First-principles data

compound & space group & system & functional & result \\
\hline
tetragonal MnW$_3$V$_4$ & #123 & - & r2SCAN+rVV10 & mean atomic volume 13.7 Å3/atom \\
Ti10Sn7 & P-31m & Hf substituting for Ti (14-fold site), 1 in 20 & TM & mean density of states in a window of roughly ±0.4 eV centred on E$_F$ 0.869 states/eV per atom \\